{"compound": "amorphous InGaZnO4 generated with a cooling rate of 3 K/ps", "system": "Zn atom (bonded to 4 O; to 5 O without the defect; 3.56 Å from the defect) at an O vacancy holding two H (charge +2; as one H on metal and a hydroxyl; the missing O was bonded to 2 In and 1 Ga; nearest metals Ga at 1.9 Å, In at 2.0 Å, In at 2.3 Å, Ga at 3.3 Å and Zn at 3.6 Å)", "method": "r2SCAN", "remark": "such values missed their lab check; a learned potential made the glass", "⁶⁷Zn quadrupole coupling constant (C_Q) [MHz]": -25.9, "EFG tensor asymmetry": 0.60}